Computed values

Q: What does BEEF-vdW on rev-vdW-DF2 geometries give for an ordered monolayer of the phosphonic acid C18H39O3P (R-PO(OH)2 → RPO3H* + ½ H2, R = octadecyl) on bare Ni(111) (3.21 molecules per nm², 1 per cell) (remark: this kind of calculation missed its lab check; such changes were mostly too negative)?
A: The work function change upon coating is -0.81 eV.

Task: estimate the optB88-vdW on rev-vdW-DF2 geometries result for an ordered monolayer of the alcohol C8H18O (R-OH → RO* + ½ H2, R = octyl) on pristine (110) facet of Mo (coverage 3.58 molecules nm⁻², 1 per surface cell) (remark: this kind of calculation missed its lab check; such changes were mostly too negative; noisy by about 0.05 eV).
Answer: work function change upon coating -1.65 eV